Computed values

When the (10-12) LiRhSn surface [P63/mmc] is calculated with DFT-r2SCAN (remark: perhaps lowered by a distortion), the specific surface energy is 0.9 J/m².
We ran r2SCAN+rVV10 on the (312) Cu3In3Ga2P2S6 surface [I-42m] (remark: may be polar) and found that its specific surface energy is 0.9 J/m².
When the (118) surface of MoCr2Mn2 [I4/mmm] is calculated with r2SCAN+rVV10, the specific surface energy is 2.7 J/m².
When the (10-1) La4SbO4I surface [P-1] is calculated with r2SCAN+D4, the specific surface energy is 0.8 J/m².
When the (0001) CaBi2O6 surface [P-31m] is calculated with DFT-r2SCAN (remark: perhaps lowered by a distortion), the specific surface energy is 1.4 J/m².
We ran DFT-r2SCAN on the (211) VMo surface [Pm-3m] and found that its specific surface energy is 3.1 J/m².
When the (101) ordered K0.5Na0.5WO3 surface [P4/mmm] is calculated with DFT-r2SCAN, the specific surface energy is 1.3 J/m².
We ran DFT-r2SCAN on the (101) Zr4CoPd4Pb4 surface [P-42m] and found that its specific surface energy is 1.4 J/m².
When the (11-24) surface of FeCuGa [P63/mmc] is calculated with DFT-r2SCAN, the specific surface energy is 1.6 J/m².
When the (101) surface of TlMgGaF6 [Imma] is calculated with DFT-r2SCAN (remark: may be polar), the specific surface energy is 0.6 J/m².
We ran DFT-r2SCAN on the (101) Nb2Mn surface [P42/mnm] and found that its specific surface energy is 2.4 J/m².
When the (211) LiTaNb2N4 surface [Pmma] is calculated with DFT-r2SCAN, the specific surface energy is 2.2 J/m².
We ran DFT-r2SCAN on the (201) V6RuTl surface [Pm-3] and found that its specific surface energy is 2.4 J/m².
We ran DFT-r2SCAN on the (10-14) Ba3(BO3)2 surface [R-3c] and found that its specific surface energy is 0.6 J/m².
We ran DFT-r2SCAN on the (102) Cr5B3 surface [I4/mcm] (spin-restricted) and found that its specific surface energy is 3.5 J/m².
When the (010) Fe2MnSn surface [Cmcm] is calculated with DFT-r2SCAN, the specific surface energy is 1.1 J/m².
We ran DFT-r2SCAN on the (0001) surface of Bi2Cu4Te3Se2 [R-3m] and found that its specific surface energy is 0.0 J/m².
We ran DFT-r2SCAN on the (010) Ba4Mn2TaSbO11F surface [Cm] and found that its specific surface energy is 1.1 J/m².
When the (10-10) surface of ZrMn2Be3 [P6/mmm] is calculated with DFT-r2SCAN, the specific surface energy is 2.2 J/m².
When the (001) Th3IrH4O4 surface [P4/mbm] is calculated with r2SCAN+rVV10, the specific surface energy is 0.5 J/m².
When the (112) surface of Cs3MnCl5 [I4/mcm] is calculated with r2SCAN+U+rVV10, the specific surface energy is 0.3 J/m².
We ran DFT-r2SCAN on the (152) surface of BiGaO3 [Cmcm] and found that its specific surface energy is 0.5 J/m².
When the (100) HfSn surface [P213] is calculated with DFT-PBEsol, the specific surface energy is 1.3 J/m².
We ran DFT-r2SCAN on the (100) surface of Sc2Nb3Mn9Al [C2] and found that its specific surface energy is 1.8 J/m².
When the (111) MnV5N3 surface [Cm] is calculated with DFT-r2SCAN, the specific surface energy is 2.3 J/m².
When the (10-11) HfN surface [R-3m] is calculated with DFT-r2SCAN, the specific surface energy is 2.2 J/m².
We ran DFT-r2SCAN on the (113) Mn4RhAl surface [Amm2] and found that its specific surface energy is 1.6 J/m².
We ran DFT-r2SCAN on the (100) AgPbSnSbTe4 surface [Pmmm] and found that its specific surface energy is 0.2 J/m².
We ran DFT-r2SCAN on the (111) Ni4Si3B surface [Pm] (spin-restricted) and found that its specific surface energy is 1.7 J/m².
We ran DFT-r2SCAN on the (110) Fr2AgBiBr6 surface [Fm-3m] and found that its specific surface energy is 0.2 J/m².
When the (100) cubic Cs3Sb surface [Fm-3m] is calculated with r2SCAN+rVV10, the specific surface energy is 0.3 J/m².
When the (101) surface of Y2HgS4 [I-4m2] is calculated with r2SCAN+rVV10, the specific surface energy is 0.8 J/m².